Formula, Symmetry, Case, Method, Remark, Softest optical mode frequency at q = 0 (negative if unstable) [cm^-1]
InAlPSb, R3m, uniaxial [1-100] strain of -1.2%, DFT (PBEsol), "doubtful: differences from other cells or methods may come from unequal k-meshes, smearings or other settings", 29.62
Al2B5N6P, R3m, -, DFT (r2SCAN), -, 115.2